Simulation summary

When the gas-phase ligand exchange Ir(acac)(CO)2 + Al(CH3)2Cl → IrCl(CO)2 + Al(acac)(CH3)2 (acac: acetylacetonate) is calculated with ωB97X-D3(BJ), the entropy change of the reaction at 298 K and 1 bar is 14.2 J/(mol K) and the reaction zero-point energy change ΔE_ZPE is -1.3 kJ/mol.
When the gas-phase ligand exchange MoF6 + AlH(CH3)2 → MoHF5 + Al(CH3)2F is calculated with ωB97X-D3(BJ), the entropy change of the reaction at 298 K and 1 bar is 25.7 J/(mol K) and the reaction zero-point energy change ΔE_ZPE is 7.0 kJ/mol.
When the vapor-phase conversion of RuCl₄ and SiCl₃ into RuCl₃ and SiCl₄ by an abstraction mechanism is calculated with ωB97X-D3(BJ) (remark: a ground state's spin is unsure), the entropy change of the reaction at 298 K and 1 bar is 2.4 J/(mol K) and the reaction zero-point energy change ΔE_ZPE is 1.9 kJ/mol.
We ran ωB97X-D3(BJ) on the gas-phase reaction between GeCl₄ and atomic H yielding GeCl₃ and HCl by abstraction and found that its entropy change of the reaction at 298 K and 1 bar is 59.7 J/(mol K) and its reaction zero-point energy change ΔE_ZPE is 12.6 kJ/mol.
When the gas-phase oxidative addition NiCl2 + HCl → NiHCl3 is calculated with ωB97X-D3(BJ) (remark: a species has a lower, rearranged form), the entropy change of the reaction at 298 K and 1 bar is -110.3 J/(mol K) and the reaction zero-point energy change ΔE_ZPE is 2.0 kJ/mol.
When the gas-phase reaction of TiF₄ with Al(N(CH₃)₂)3 giving Ti(N(CH₃)₂)F₃ and Al(N(CH₃)₂)2F by ligand exchange is calculated with ωB97X-D3(BJ), the entropy change of the reaction at 298 K and 1 bar is 42.8 J/(mol K) and the reaction zero-point energy change ΔE_ZPE is -0.5 kJ/mol.
When the ligand redistribution ZnCl₂(g) + Al(C₂H₅)₃(g) → Zn(C₂H₅)Cl(g) + Al(C₂H₅)₂Cl(g) is calculated with ωB97X-D3(BJ), the entropy change of the reaction at 298 K and 1 bar is 19.7 J/(mol K) and the reaction zero-point energy change ΔE_ZPE is 3.1 kJ/mol.
When the silyl-transfer reaction RhCl(CO)₂ + SiHCl₃ → Rh(SiCl₃)(CO)₂ + HCl in the gas phase is calculated with ωB97X-D3(BJ), the entropy change of the reaction at 298 K and 1 bar is -25.1 J/(mol K) and the reaction zero-point energy change ΔE_ZPE is -7.2 kJ/mol.
When the gas-phase reaction Ru(chd)(CO)2 + Si(OH)(OSiH3)3 → RuH(OSi(OSiH3)3)(chd)(CO)2 (second reactant: a molecular model of a lone silanol; surface modeled: silica; chd: 1,3-cyclohexadiene) is calculated with ωB97X-D3(BJ) (remark: the path may end in a higher isomer of the product), the entropy change of the reaction at 298 K and 1 bar is -224.9 J/(mol K) and the reaction zero-point energy change ΔE_ZPE is 1.2 kJ/mol.
When the silyl-transfer reaction WF₆ + SiH₂Cl₂ → W(SiHCl₂)F₅ + HF in the gas phase is calculated with ωB97X-D3(BJ), the entropy change of the reaction at 298 K and 1 bar is -0.2 J/(mol K) and the reaction zero-point energy change ΔE_ZPE is -1.6 kJ/mol.
When the gas-phase ligand exchange WCl6 + AlH3 → WHCl5 + AlH2Cl is calculated with ωB97X-D3(BJ), the entropy change of the reaction at 298 K and 1 bar is 46.5 J/(mol K) and the reaction zero-point energy change ΔE_ZPE is 9.4 kJ/mol.
We ran ωB97X-D3(BJ) on the vapor-phase conversion of Zn(C₂H₅)₂ and OH into Zn(C₂H₄)(C₂H₅) and H₂O by an abstraction mechanism and found that its entropy change of the reaction at 298 K and 1 bar is 7.8 J/(mol K) and its reaction zero-point energy change ΔE_ZPE is -4.0 kJ/mol.
When the gas-phase insertion MoH2Cp2 + SiH2 → MoH(SiH3)Cp2 is calculated with ωB97X-D3(BJ), the entropy change of the reaction at 298 K and 1 bar is -160.6 J/(mol K) and the reaction zero-point energy change ΔE_ZPE is 17.6 kJ/mol.
When the gas-phase ligand exchange Al(CH3CH(CH3)O)(CH3)2 + AlCl3 → Al(CH3)2Cl + Al(CH3CH(CH3)O)Cl2 is calculated with ωB97X-D3(BJ), the entropy change of the reaction at 298 K and 1 bar is -4.2 J/(mol K) and the reaction zero-point energy change ΔE_ZPE is 0.9 kJ/mol.
We ran ωB97X-D3(BJ) on the gas-phase reaction CH3CH2SH + Si(O)(OSiH3)3 → CH3CHSH + Si(OH)(OSiH3)3 (second reactant: a molecular model of a non-bridging oxygen, which is an Si-O radical; surface modeled: silica) and found that its entropy change of the reaction at 298 K and 1 bar is 2.7 J/(mol K) and its reaction zero-point energy change ΔE_ZPE is -6.6 kJ/mol.
When the gas-phase reaction between SnCl₄ and atomic H yielding SnCl₃ and HCl by abstraction is calculated with ωB97X-D3(BJ), the entropy change of the reaction at 298 K and 1 bar is 56.6 J/(mol K) and the reaction zero-point energy change ΔE_ZPE is 13.3 kJ/mol.
We ran ωB97X-D3(BJ) on the silyl-transfer reaction Al(C₂H₅)₃ + Si₂H₆ → Al(C₂H₅)₂(SiH₃) + SiH₃CH₂CH₃ in the gas phase and found that its entropy change of the reaction at 298 K and 1 bar is 22.8 J/(mol K) and its reaction zero-point energy change ΔE_ZPE is 3.0 kJ/mol.
When the gas-phase protolysis SiH(CH3)3 + HI → SiI(CH3)3 + H2 is calculated with ωB97X-D3(BJ), the entropy change of the reaction at 298 K and 1 bar is -26.6 J/(mol K) and the reaction zero-point energy change ΔE_ZPE is -6.0 kJ/mol.
We ran ωB97X-D3(BJ) on the gas-phase reaction HfCl4 + cyclo[NHSiH2NHSiH2] → Hf(cyclo[NSiH2NHSiH2])Cl3 + HCl (second reactant: a molecular model of a silazane ring of two Si; surface modeled: silicon nitride) (remark: a structure keeps a stray imaginary mode) and found that its entropy change of the reaction at 298 K and 1 bar is -2.3 J/(mol K) and its reaction zero-point energy change ΔE_ZPE is -10.4 kJ/mol.
We ran ωB97X-D3(BJ) on the gas-phase oxidative addition Ir(C2H4)(acac) + SiH4 → IrH(C2H4)(SiH3)(acac) (acac: acetylacetonate) and found that its entropy change of the reaction at 298 K and 1 bar is -151.4 J/(mol K) and its reaction zero-point energy change ΔE_ZPE is 12.9 kJ/mol.
When the ligand redistribution NbBr₅(g) + BH₃(g) → NbHBr₄(g) + BH₂Br(g) is calculated with ωB97X-D3(BJ), the entropy change of the reaction at 298 K and 1 bar is 27.5 J/(mol K) and the reaction zero-point energy change ΔE_ZPE is 3.9 kJ/mol.
When the gas-phase abstraction MoO2Cl2 + H → MoO2Cl + HCl is calculated with ωB97X-D3(BJ), the entropy change of the reaction at 298 K and 1 bar is 55.9 J/(mol K) and the reaction zero-point energy change ΔE_ZPE is 11.6 kJ/mol.
When the gas-phase silylation RuOF4 + SiH4 → RuO(SiH3)F3 + HF is calculated with ωB97X-D3(BJ) (remark: a species has a lower, rearranged form), the entropy change of the reaction at 298 K and 1 bar is 21.5 J/(mol K) and the reaction zero-point energy change ΔE_ZPE is 1.0 kJ/mol.
We ran ωB97X-D3(BJ) on the gas-phase reaction SiCl(CH3)3 + SiF(OSiH3)3 → SiF(CH3)3 + SiCl(OSiH3)3 (second reactant: a molecular model of a fluoride; surface modeled: silica) and found that its entropy change of the reaction at 298 K and 1 bar is 19.4 J/(mol K) and its reaction zero-point energy change ΔE_ZPE is -2.0 kJ/mol.